Simulation summary

## Ag$_4$Mg$_3$Zn$_4$ (I4/mmm)
DFT-r2SCAN results
ΔH$_f$: -0.11 eV atom⁻¹

## CrGaTa (Imma)
DFT-r2SCAN results
ΔH$_f$: -0.16 eV atom⁻¹

## Y2CoGa (Amm2)
DFT-r2SCAN results
ΔH$_f$: -0.35 eV atom⁻¹

## Hf$_5$MgPd$_6$ (Immm)
DFT-r2SCAN results
ΔH$_f$: -0.63 eV atom⁻¹

## InSe$_2$Ta$_4$Te$_6$ (Imm2)
r2SCAN+rVV10 results
ΔH$_f$: -0.54 eV atom⁻¹

## Al$_4$Ge$_6$La$_3$ (P$\bar{3}$m1)
DFT-r2SCAN results
ΔH$_f$: -0.60 eV atom⁻¹

## Ni$_5$Rh$_2$W (C2/m)
DFT-r2SCAN results
ΔH$_f$: -0.02 eV atom⁻¹

## NiY$_2$Zn$_3$ (Pmm2)
DFT-r2SCAN results
ΔH$_f$: -0.41 eV atom⁻¹

## CaLa$_3$Zn$_2$ (P4/mmm)
DFT-r2SCAN results
ΔH$_f$: -0.21 eV atom⁻¹

## AlGaMg$_2$Zr$_2$ (P$\bar{6}$m2)
DFT-r2SCAN results
ΔH$_f$: -0.31 eV atom⁻¹

## MoPt2Cu (P4/mmm)
DFT-r2SCAN results
ΔH$_f$: -0.31 eV atom⁻¹

## NaNiS$_4$U (P2$_1$/m)
DFT-r2SCAN results
ΔH$_f$: -1.16 eV atom⁻¹

## Bi2Cu3O8 (P21/c)
r2SCAN+U results
ΔH$_f$: -0.80 eV atom⁻¹

## InNi$_8$Zn$_2$ (C2/m)
DFT-r2SCAN results
ΔH$_f$: -0.07 eV atom⁻¹

## AlCaGe$_2$Pd (I$\bar{4}$m2)
DFT-r2SCAN results
ΔH$_f$: -0.62 eV atom⁻¹

## TiIn (P4/mmm)
DFT-r2SCAN results
ΔH$_f$: -0.26 eV atom⁻¹

## Cs2CdThO4 (P2/m)
DFT-r2SCAN results
ΔH$_f$: -2.27 eV atom⁻¹

## Ca$_2$S$_4$SnSr (P2/m)
r2SCAN+rVV10 results
ΔH$_f$: -1.94 eV atom⁻¹

## S$_4$SiSn$_2$ (P2$_1$/m)
r2SCAN+rVV10 results
ΔH$_f$: -0.59 eV atom⁻¹

## C$_9$H$_{13}$ClN$_2$O$_2$ (P$\bar{1}$)
r2SCAN+rVV10 results
ΔH$_f$: -0.34 eV atom⁻¹

## Cs$_3$NdPm$_2$S$_6$ (C2/m)
r2SCAN+rVV10 results
ΔH$_f$: -2.14 eV atom⁻¹

## GeHfV (P4/nmm)
DFT-r2SCAN results
ΔH$_f$: -0.69 eV atom⁻¹

## Tl4WF7 (C2/m)
r2SCAN+U results
ΔH$_f$: -2.10 eV atom⁻¹

## BiLiSe$_2$ (R$\bar{3}$m)
DFT-r2SCAN results
ΔH$_f$: -0.82 eV atom⁻¹

## BaMgPd2Zn2 (P-3m1)
DFT-r2SCAN results
ΔH$_f$: -0.53 eV atom⁻¹

## CuCdBr4 (P21/c)
r2SCAN+rVV10 results
ΔH$_f$: -0.71 eV atom⁻¹

## InK$_2$Te$_4$Tl (I$\bar{4}$2m)
r2SCAN+rVV10 results
ΔH$_f$: -0.77 eV atom⁻¹

## C$_2$GeSe$_3$Y$_6$ (C2/m)
DFT-r2SCAN results
ΔH$_f$: -1.44 eV atom⁻¹

## CuFeIn$_2$Rh$_4$ (P4/mmm)
DFT-r2SCAN results
ΔH$_f$: -0.31 eV atom⁻¹

## MnSn2Se3 (Pnma)
r2SCAN+rVV10 results
ΔH$_f$: -0.53 eV atom⁻¹

## AsBa$_2$OPZn$_2$ (Cm)
DFT-r2SCAN results
ΔH$_f$: -1.40 eV atom⁻¹

## KLi$_2$RbSe$_2$ (P4mm)
r2SCAN+rVV10 results
ΔH$_f$: -1.40 eV atom⁻¹